According to TASK on r2SCAN geometries, zinc-blende SiC (3C, F-43m) containing 7.6×10²⁰ Sn atoms/cm³ in place of 1.56% of the C atoms (periodically repeated neutral dopants, lattice constants fixed at the undoped r2SCAN values, no SOC) (remark: not checked against measurements) has a computed mean energy of the Sn p level in the gap (above the valence band edge) of 0.96 eV, a computed bottom of the Sn p level in the gap (above the valence band edge) of 0.54 eV, a computed top of the Sn p level in the gap (above the valence band edge) of 1.25 eV, an electron occupancy of the Sn p-derived defect level in the gap of 100 % and a share on Sn of the Sn p level in the gap of 33 %.